DFT results

a-Al2O3 on a-InGaZn4O7, added Sn atom (bonded to 5 O at 1.97 to 2.12 Å; 2.3 Å into the amorphous InGaZn4O7 from the interface) at Sn on Zn's site with added H (charge +3; 3.3 Å into the amorphous InGaZn4O7 from the interface) in a stack | HSE06 (remark: one small model of the interface) | IAO atomic charge of tin in the electronic ground state: 1.66 e